First-principles data

beta-silicon nitride (P63/m), rhenium replacing silicon, net spin 1 μB at charge -4 and 2 μB at charge -5, in a metastable form at charge -5 | DD-r2SCAN (remark: one charge is never the lowest (negative U); an unsure charge correction; such values missed their lab check) | vertical photoionization energy (electron release from charge -5) 1.54 eV | vertical emission energy if radiative (hole capture at charge -5) 5.41 eV